Computed values

Formula  Space group  System  Theory  Mean density of states in a window of roughly ±0.4 eV centred on EF [states/eV per atom]  Spin polarization near EF [%]  Total magnetic moment per cell [Bohr magnetons]  Maximum site-projected spin moment [Bohr magnetons]
FeNi6Ge  P4/mmm, No. 123  neutral Ni_Ge defect, 32 atoms per supercell  PBEsol  0.962  -37.48  21.96  2.851